Calculated properties

Task: estimate the LDA result for ordered Hg0.25Mg0.75Te (Amm2) (+2% axial strain in the [001] direction).
Answer: calculated min. direct gap 1.116 eV

Q: What does WC give for In2S2Te (I41md)?
A: The calculated min. direct gap is 1.550 eV.